Crystal & Case & Functional & Nb-F separation at the saddle point (bond formed in the reaction) [Å] & Nb–F separation at the saddle point (shortest of 3 bonds broken in the reaction) [Å] & Nb–F separation at the saddle point (longest of 3 bonds broken in the reaction) [Å] & Lower bound for the TS imaginary mode (magnitude) [1/cm] \\
\hline
Nb(110) with a terrace F density of 7.3 per nm² & etch step *NbF4 + *F → NbF5(g) (the Nb is an adatom, and takes F from the terrace), 1.23 nm² supercell & r²SCAN+rVV10 & 2.81 & 2.07 & 3.38 & 75 \\